{"compound": "4H-SiC", "space_group": "P63mc", "system": "Ti on Si's site, 4H polytype, charge -1, spin 1/2, on the quasi-cubic site of Si, about C1 symmetry, nucleus: Si with 4 C at 1.83 to 1.90 Å, 3.08 Å from the atom with the most spin, mean of 2 alike", "method": "DFT-HSE06", "remark": "not fully relaxed; sensitive to the k-mesh; rough, as it's sensitive to the k-mesh; the isotropic part lacks core polarization", "²⁹Si HFC Axx (principal value of smallest magnitude) [MHz]": -29.0, "median-magnitude eigenvalue of A(²⁹Si) [MHz]": -29.5, "largest-magnitude principal value of the ²⁹Si hyperfine tensor [MHz]": -32.3}
{"compound": "silicon", "system": "interstitial Mo, charge +1, spin 1/2, about C3v symmetry, nucleus: Si with 4 Si at 2.34 to 2.35 Å, 4.83 Å from the atom with the most spin", "method": "DFT-HSE06", "remark": "sensitive to the k-mesh; rough, as it's sensitive to the k-mesh; the isotropic part lacks core polarization", "²⁹Si HFC Axx (principal value of smallest magnitude) [MHz]": -32.3, "median-magnitude eigenvalue of A(²⁹Si) [MHz]": -32.3, "largest-magnitude principal value of the ²⁹Si hyperfine tensor [MHz]": -57.5}
{"compound": "β-silicon nitride", "space_group": "P6_3/m", "system": "Y substituting for Si, charge -2, spin 1/2, about Cs symmetry, nucleus: Si with 4 N at 1.71 to 1.74 Å, 4.63 Å from the atom with the most spin", "method": "DFT-HSE06", "remark": "this charge is never the stable one; the isotropic part lacks core polarization", "²⁹Si HFC Axx (principal value of smallest magnitude) [MHz]": -93.6, "median-magnitude eigenvalue of A(²⁹Si) [MHz]": -94.1, "largest-magnitude principal value of the ²⁹Si hyperfine tensor [MHz]": -109}
{"compound": "zinc blende SiGe", "system": "interstitial Fe, an ordered alloy, charge +1, spin 3/2, about C3v symmetry, nucleus: Si with 4 Ge at 2.38 to 2.44 Å and 1 Fe at 2.50 Å, 2.5 Å from the atom with the most spin", "method": "DFT-HSE06", "remark": "the isotropic part lacks core polarization", "²⁹Si HFC Axx (principal value of smallest magnitude) [MHz]": 4.36, "median-magnitude eigenvalue of A(²⁹Si) [MHz]": 4.36, "largest-magnitude principal value of the ²⁹Si hyperfine tensor [MHz]": 7.04}
{"compound": "α-quartz SiO2", "space_group": "P3221", "system": "Al on Si's site, charge +1, spin 1, about C2 symmetry, nucleus: Si with 4 O at 1.59 to 1.69 Å, 1.69 Å from the atom with the most spin, mean of 2 alike", "method": "DFT-HSE06", "remark": "HSE06, which gave the structure, may spread the hole too far; the isotropic part lacks core polarization", "²⁹Si HFC Axx (principal value of smallest magnitude) [MHz]": 13.5, "median-magnitude eigenvalue of A(²⁹Si) [MHz]": 14.2, "largest-magnitude principal value of the ²⁹Si hyperfine tensor [MHz]": 14.9}